{"formula": "Ta4SiSe8", "sg": "F-43m, No. 216", "case": "As_{Si} center, 1 in 4", "xc": "HSE06", "density of states within about 0.4 eV of the Fermi level [states/eV per atom]": 0.442}
{"formula": "Au6Zn8Sn", "sg": "R-3, No. 148", "case": "V_{Zn}^{×} center (11-fold site), 30-atom cell", "xc": "r²SCAN", "density of states within about 0.4 eV of the Fermi level [states/eV per atom]": 0.289}
{"formula": "Nb5Ga3", "sg": "I4/mcm, No. 140", "xc": "HSE06", "density of states within about 0.4 eV of the Fermi level [states/eV per atom]": 0.491}
{"formula": "D0c Pt3Al", "case": "Mg_{Al} center, 25% Mg", "xc": "LAK", "density of states within about 0.4 eV of the Fermi level [states/eV per atom]": 0.609}
{"formula": "Hf6CoP2", "sg": "P31m", "xc": "HSE06", "density of states within about 0.4 eV of the Fermi level [states/eV per atom]": 0.468}
{"formula": "ZrCuSn", "sg": "P31m, No. 157", "case": "Zr_{Sn}^{×} center (6-fold site), 27-atom cell", "xc": "HSE03", "density of states within about 0.4 eV of the Fermi level [states/eV per atom]": 0.472}
{"formula": "Ta2WGe6", "sg": "C222, No. 21", "case": "Bi_{Ge} center (next to 5 Ge, 2 Ta and 3 W), 1 in 24", "xc": "r²SCAN-L", "density of states within about 0.4 eV of the Fermi level [states/eV per atom]": 0.349}
{"formula": "AuSnSb2", "sg": "I-42d", "case": "neutral Sb vacancy, 32-atom cell", "xc": "LDA", "density of states within about 0.4 eV of the Fermi level [states/eV per atom]": 0.507}
{"formula": "AuAg2", "sg": "Fddd, No. 70", "case": "Ga_{Au} center, 1 in 8", "xc": "PBEsol", "density of states within about 0.4 eV of the Fermi level [states/eV per atom]": 0.274}
{"formula": "HfNi11P", "sg": "C2/m, No. 12", "xc": "HSEsol", "density of states within about 0.4 eV of the Fermi level [states/eV per atom]": 0.681}
{"formula": "AgIn4SbSe8", "sg": "R3m, No. 160", "case": "V_{Se}^{×} center (next to 1 Ag and 3 In), 28-atom cell", "xc": "r²SCAN+SOC", "density of states within about 0.4 eV of the Fermi level [states/eV per atom]": 0.209}
{"formula": "V3B2", "sg": "P4/mbm", "case": "Te substituting for B, 1 in 12", "xc": "PBEsol", "density of states within about 0.4 eV of the Fermi level [states/eV per atom]": 0.423}